Calculated properties

rhombohedral Nb6Cu7 (R-3m) by r2SCAN meta-GGA => avg. Bader vol. (Nb) 15.9 Å³, avg. Bader vol. (Cu) 13.2 Å³
monoclinic Ta2Te3 (C2/m) by r²SCAN+rVV10 => avg. Bader vol. (Ta) 16.2 Å³, avg. Bader vol. (Te) 33.3 Å³